[ωB97M-V/SMD//B3LYP-D4 with no outer waters] aqueous conversion of [TiOCl3(OH)]²⁻ (distorted square pyramidal, singlet) to [TiOCl3(OH)(H2O)]²⁻ (octahedral, singlet), balanced by liquid water (remark: not checked against measurements): ΔG° at 25 °C = 6.8 kJ/mol
[r²SCAN + T-matrix and Boltzmann transport] indium gallium zinc oxide (ZnInGaO₄) (R3m), H atom occupying an O lattice site, ordered model, (1 Ga + 3 Zn)-coordinated O site, charge +1, no free-carrier scattering, 1e20 defects/cm³, averaged over directions (remark: this method missed its lab check on dopants that give free carriers; the defect's scattering is probably a little low; the real, disordered material conducts heat much less well; probably a little high, from the phonon mesh): reduction in lattice thermal conductivity at 300 K = 17 %, 300 K thermal resistivity rise due to defects = 8.5 m K/kW
[r²SCAN+rVV10] a 6-atom Rh cluster on monolayer MoTe2 (remark: this method missed its lab check; reactions weren't searched for, so a lower one may exist): energy of a surface-bond-breaking form relative to the ground-state intact form = -0.86 eV
[HSE06 on r²SCAN geometries] a-In–Ga–Zn–O with cation ratio In:Ga:Zn = 4:2:3, Zn atom (bonded to 4 O; 3.49 Å from the defect) at an O vacancy holding two H (charge +2; as one H on metal and a hydroxyl; the missing O was bonded to 2 In and 2 Ga; nearest metals Ga at 1.8 Å, Ga at 2.2 Å, In at 2.4 Å, In at 2.5 Å and Zn at 3.5 Å) (remark: such values missed their lab check; a learned potential made the glass): ⁶⁷Zn quadrupolar coupling constant C_Q = 18.8 MHz
[GGA-PBEsol] Cl at the Σ17(410)[001] STGB in fcc Cu, one solute atom per 0.79 nm² (remark: the same calculation in r2SCAN missed its lab check): E_seg at the most favorable segregation site, relative to a substitutional site in bulk Cu (negative if bound) = -1.13 eV
[r²SCAN+rVV10] one Re atom on free-standing graphene with a four-atom vacancy (one C plus its three nearest neighbours removed) whose 6 rim atoms each carry one H, where it lands: net Bader charge of Re = 0.65 e, Re magnetic moment (Hirshfeld) = 1.88 μB, total magnetic moment = 3 μB, nearest-neighbour Re–C distance = 2.05 Å
[GGA-PBEsol] Σ59 (3 3 10)[1-10] symmetric tilt grain boundary in bcc Ta (remark: the same calculation in r2SCAN missed its lab check; may depend on the cell's size): grain boundary formation energy = 1.385 J m-2
[HSE06 ΔSCF] Si₄O₅N₂ film on the Si(001) substrate, N atom (bonded to 4 Si at 1.79 to 2.02 Å; 5.9 Å from the defect's centre; 1.7 Å into the amorphous Si4O5N2 from the interface) at a Si vacancy (charge 0; 1.8 Å into the Si from the interface) in a stack (remark: atoms' shifts narrowly missed their lab check; one small model of the interface; atoms move off their sites; not converged with the cell's size): N 1s XPS peak shift toward higher binding energy from the average position inside the amorphous Si₄O₅N₂ before the defect is introduced = 0.85 eV
[ωB97X-D3(BJ)] gaseous Ta(NH2NH)I4: dipole moment μ = 5.57 D
[RPBE//rev-vdW-DF2] reaction Co(Cp)* → Co* + (Cp)* on Al/Co-terminated CoAl(110) (remark: may include the slab's own magnetism; a much lower path may exist; DFT didn't follow the whole path): Ea from the adsorbed reactant = 1.63 eV
[collision theory for hard spheres 5 Å across] the gas-phase oxidative addition Ru(C6H6) + SiH4 → RuH(C6H6)(SiH3) (remark: not checked against measurements; no saddle was found, and the real rate may be far lower; one step's saddle wasn't found in DFT; needs a change of spin, so may be far slower; may be far slower at low pressure): log10 of the upper-bound rate coefficient in cm³/(molecule·s) at the high-pressure limit (HPL) for the triplet route at 100 °C = -9.4, log10 of the upper-bound rate coefficient in cm³/(molecule·s) at the high-pressure limit (HPL) for the triplet route at 200 °C = -9.3, log10 of the upper-bound rate coefficient in cm³/(molecule·s) at the high-pressure limit (HPL) for the triplet route at 300 °C = -9.3, log10 of the upper-bound rate coefficient in cm³/(molecule·s) at the high-pressure limit (HPL) for the triplet route at 400 °C = -9.2
[PBEsol on r²SCAN+rVV10 geometries] bulk wurtzite Al0.67Sc0.33N, ordered alloy with zigzag chains of the rarer cation, at +1% biaxial strain in its (0001) plane (remark: not checked against measurements): optical permittivity normal to (0001) = 5.75
[r²SCAN] a-In–Ga–Zn–O with cation ratio In:Ga:Zn = 2:1:1, O atom (bonded to 2 In and 2 Zn; 3.09 Å from the defect) at an O vacancy holding one H (charge -1; as H on metal; the missing O was bonded to 2 In and 1 Ga; nearest metals In at 1.9 Å, Ga at 2.1 Å, In at 2.3 Å, Zn at 2.7 Å and Zn at 3.2 Å) (remark: not checked against measurements; a learned potential made the glass; it may ionize in a larger cell; metals trap two of the electrons, and in HSE06 such forms are almost never as stable as charge +1; without the cell's charged background, about 0.2 eV higher per unit of positive charge; with the core hole its sign may differ): O 1s binding energy shift without final-state effects, relative to the O average in the defect-free film = 0.25 eV, initial-state ΔBE(O 1s) vs. the same atom without the defect = 0.20 eV
[r²SCAN] gallium nitride (GaN), B atom occupying a Ga lattice site, neutral: B–N distance to the 4 nearest N neighbors = 1.67 Å, stretching force constant between boron and each of its 4 nearest nitrogen atoms = 1.5 eV/Å²
[r²SCAN] zincblende Si₀.₅Ge₀.₅ (F-43m), C interstitial, an ordered alloy, charge +1, C2v symmetry, local vibrational mode: the 3rd highest of 4, mostly of atoms other than the defect's C: harm. freq. = 429 cm⁻¹, harmonic wavenumber for a supercell of 64 lattice sites with single-k-point sampling = 436 cm⁻¹
[rev-vdW-DF2 + harmonic transition-state theory] F outdiffusion at Mo(321) (stepped surface), 1.8 F atoms/nm², from its most stable site 2.15 to 4.3 Å deep to that up to 2.15 Å deep (remark: not checked against measurements): log10 k (k in s⁻¹) at 200 °C = 10.5, log10 k (k in s⁻¹) at 300 °C = 11.0, log10 k (k in s⁻¹) at 400 °C = 11.3
[r²SCAN+rVV10] Si(100)-(2×1), with one H on each dimer atom, etch step (*Si)SiI3 + I(g) → *Si• + SiI4(g) (I• breaking the last Si-Si back bond; once the site has reacted with 2 HI), 1.18 nm² cell (remark: not checked against measurements; its electronic state is in doubt; other bonds change too): ΔE_des of the gaseous product = 0.45 eV
[rev-vdW-DF2 with HSE06 band edges] 3C-SiC (F-43m), Be on Si's site, with the pure elements as reservoirs (remark: not checked against measurements): formation energy (EF = Eg/2) = 3.33 eV, equilibrium charge state for a mid-gap Fermi level = -1 e
[r²SCAN (VASP)] germanium (Ge) (Fd-3m), selenium at a substitutional germanium site at the extrinsic stacking fault on the (111) plane, charge 0: QTAIM charge of Se in the site adjacent to the fault plane = -0.5 e, minimum Se–Ge separation for the site nearest the fault plane = 2.590 Å, Se off-site displacement (site nearest the fault plane) = 0.01 Å, QTAIM charge of Se at a site remote from the fault = -0.5 e, shortest Se–Ge bond length far from the fault = 2.627 Å, distance of the Se atom from its ideal site in the bulk-like region far from the fault = 0.00 Å
[r²SCAN ΔSCF on r²SCAN+rVV10 geometries] 1 ML H(fcc)/Ru(0001), N atom (in C11H24N3Zr, which has no bond to the surface; bonded to 2 C and Zr; one of 2 alike) of reacted ZrCp(NMe2)3 (turned into C11H24N3Zr (with H from the slab, with no bond to the surface)), coverage 0.99 per nm² (remark: its lab check passed, but had no case like this; other products may be lower; the hole is probably overscreened in this small cell; a charge-transfer final state, so the main line may lie higher): Fermi-referenced N 1s XPS binding energy calibrated to a single measured peak = 399.26 eV
[r²SCAN+rVV10//rev-vdW-DF2] pentatitanium trisilicide (Ti₅Si₃) (P6₃/mcm), (0001)-oriented surface, outer planes as cut: Ti3Si3/Ti2/Ti3Si3/Ti2 at depths of 0.0/1.3/2.6/3.8 Å (remark: not checked against measurements): surface energy (at mid-range chemical potentials) = 2.20 J m-2
[GGA-PBEsol] Ti-site co-substituted CaTiO₃ perovskite (1 Al + 1 Ta, 8-f.u. cell), lowest arrangement found, stress-free, space group P-1, pseudocubic axes a ≤ b ≤ c (remark: the same calculation in r2SCAN+rVV10 missed its lab check): soft-mode frequency (E ∥ a) = 61 cm⁻¹, ω_soft (E ∥ b) = 61 cm⁻¹, soft phonon frequency for polarization along c = 50 cm⁻¹, soft-mode fraction of the ionic dielectric constant along a = 0.28, proportion of the ionic dielectric response along b arising from the soft phonon = 0.69, soft-mode dielectric strength normalised to the sum over all polar phonons (E ∥ c) = 0.75
[rev-vdW-DF2] the reaction AlCl4* → AlCl3* + Cl* on Al-terminated Al3Ta(110) (remark: this method missed its lab check): Ea from the adsorbed reactant = 0.05 eV
[rev-vdW-DF2] the reaction SiHF* → SiH* + F* on Si-terminated hexagonal MoSi2(10-11) (remark: not checked against measurements): ΔEr (each adsorbed species calculated separately) = -0.17 eV